We ran r2SCAN molecular dynamics on one impact of a neutral 25 eV Ar atom on β-Si3N4(0001) surface with 6.0 NH2/nm² and 6.0 NH/nm² (incident along the normal, on a line that passes 1.55 Å from H 0.1 Å above the top and 0.40 Å from H 0.8 Å below the top, slab at 0 K, depths below the host's highest atom, negative above it) (remark: one trajectory, not a mean) and found that its kinetic energy of the slab (at 37.1 fs) is 11.47 eV, its kinetic energy of the slab (at 54.4 fs) is 9.55 eV, its kinetic energy of the slab (at 91.4 fs) is 5.55 eV, its kinetic energy of the slab (at 119.8 fs) is 8.33 eV, its kinetic energy of the slab (at 160.8 fs) is 6.72 eV and its kinetic energy of the slab (at 186.6 fs) is 6.40 eV.